Simulation summary

[r²SCAN+U] Li2FeF6 (space group P4_2/mnm): average Bader volume per Li atom = 2.9 Å^3, average Bader volume per Fe atom = 6.3 Å^3, average Bader volume per F atom = 13.6 Å^3
[r2SCAN meta-GGA] Ta2NbIn (space group P4/mmm): average Bader volume per Ta atom = 18.5 Å^3, average Bader volume per Nb atom = 17.2 Å^3, average Bader volume per In atom = 19.9 Å^3
[r2SCAN meta-GGA] Hf2Ga2Al3 (space group C2/m): average Bader volume per Hf atom = 16.0 Å^3, average Bader volume per Ga atom = 21.8 Å^3, average Bader volume per Al atom = 14.6 Å^3
[r2SCAN meta-GGA] TbCuSb2 (space group P4/nmm): average Bader volume per Tb atom = 17.9 Å^3, average Bader volume per Cu atom = 14.9 Å^3, average Bader volume per Sb atom = 29.3 Å^3
[r²SCAN+U] SrMnSbO6 (space group P312): average Bader volume per Sr atom = 17.7 Å^3, average Bader volume per Mn atom = 6.5 Å^3, average Bader volume per Sb atom = 9.0 Å^3, average Bader volume per O atom = 15.0 Å^3
[r2SCAN meta-GGA] Hf3Ge (space group P42/n): average Bader volume per Hf atom = 19.0 Å^3, average Bader volume per Ge atom = 24.0 Å^3
[r²SCAN+U] Ra2CrNpO6 (space group Fm-3m): average Bader volume per Ra atom = 24.3 Å^3, average Bader volume per Cr atom = 8.1 Å^3, average Bader volume per Np atom = 14.4 Å^3, average Bader volume per O atom = 12.9 Å^3
[r2SCAN meta-GGA] Li2O (space group Fm-3m): average Bader volume per Li atom = 2.9 Å^3, average Bader volume per O atom = 18.2 Å^3
[r2SCAN meta-GGA] V5P3N (space group P6_3/mcm): average Bader volume per V atom = 8.9 Å^3, average Bader volume per P atom = 16.4 Å^3, average Bader volume per N atom = 8.9 Å^3
[r2SCAN meta-GGA] Er5Si3C (space group P63/mcm): average Bader volume per Er atom = 16.4 Å^3, average Bader volume per Si atom = 30.9 Å^3, average Bader volume per C atom = 16.5 Å^3
[r2SCAN meta-GGA] ordered BaMg2.5Zn1.5 (space group Ibam): average Bader volume per Ba atom = 31.1 Å^3, average Bader volume per Mg atom = 17.2 Å^3, average Bader volume per Zn atom = 42.6 Å^3
[r2SCAN meta-GGA] ScPd6In5 (space group Cmmm): average Bader volume per Sc atom = 10.5 Å^3, average Bader volume per Pd atom = 19.2 Å^3, average Bader volume per In atom = 16.7 Å^3
[r2SCAN meta-GGA] KEu(SO4)2 (space group P-1): average Bader volume per K atom = 19.8 Å^3, average Bader volume per Eu atom = 15.0 Å^3, average Bader volume per S atom = 3.4 Å^3, average Bader volume per O atom = 15.4 Å^3
[r2SCAN meta-GGA] ordered AuIn0.5Al0.5 (space group R-3m): average Bader volume per Au atom = 25.4 Å^3, average Bader volume per In atom = 19.5 Å^3, average Bader volume per Al atom = 6.8 Å^3
[r2SCAN meta-GGA] YNiSi3 (space group Cmmm): average Bader volume per Y atom = 14.5 Å^3, average Bader volume per Ni atom = 14.9 Å^3, average Bader volume per Si atom = 17.3 Å^3
[r2SCAN meta-GGA] Mn15Co4Ga (space group P4/mmm): average Bader volume per Mn atom = 12.8 Å^3, average Bader volume per Co atom = 14.2 Å^3, average Bader volume per Ga atom = 16.1 Å^3
[r2SCAN meta-GGA] La3RuPt2 (space group P4/mmm): average Bader volume per La atom = 20.6 Å^3, average Bader volume per Ru atom = 25.6 Å^3, average Bader volume per Pt atom = 27.4 Å^3
[r2SCAN meta-GGA] Zr4C2BiAs (space group P-6m2): average Bader volume per Zr atom = 13.7 Å^3, average Bader volume per C atom = 15.7 Å^3, average Bader volume per Bi atom = 30.9 Å^3, average Bader volume per As atom = 23.9 Å^3
[r²SCAN+rVV10] C5H10N3O4P (space group P-1): average Bader volume per C atom = 8.5 Å^3, average Bader volume per H atom = 4.0 Å^3, average Bader volume per P atom = 2.9 Å^3, average Bader volume per O atom = 17.4 Å^3, average Bader volume per N atom = 15.1 Å^3
[r2SCAN meta-GGA] Sr7V4Te12O41 (space group P-1): average Bader volume per Sr atom = 16.7 Å^3, average Bader volume per V atom = 7.7 Å^3, average Bader volume per Te atom = 18.8 Å^3, average Bader volume per O atom = 15.8 Å^3
[r2SCAN meta-GGA] ordered In0.625Ga0.375 (space group Cmmm): average Bader volume per In atom = 25.5 Å^3, average Bader volume per Ga atom = 19.2 Å^3
[r2SCAN meta-GGA] Y4RuIn3 (space group P4/mmm): average Bader volume per Y atom = 17.3 Å^3, average Bader volume per Ru atom = 28.6 Å^3, average Bader volume per In atom = 33.3 Å^3
[r²SCAN+rVV10] ordered Sn0.5Ge0.5Se2 (space group P-42c): average Bader volume per Sn atom = 21.1 Å^3, average Bader volume per Ge atom = 15.6 Å^3, average Bader volume per Se atom = 33.6 Å^3
[r2SCAN meta-GGA] Ba3CaPdO6 (space group R-3c): average Bader volume per Ba atom = 23.2 Å^3, average Bader volume per Ca atom = 12.0 Å^3, average Bader volume per Pd atom = 11.1 Å^3, average Bader volume per O atom = 14.1 Å^3